| Crystal | Space group | Case | Functional | DOS within ~0.4 eV of EF [states/eV per atom] |
|---|---|---|---|---|
| BaAuAl6 | P4/mmm | neutral antisite Ba on the Al sublattice (5-fold site), 32 atoms per supercell | HSE12s+SOC | 0.282 |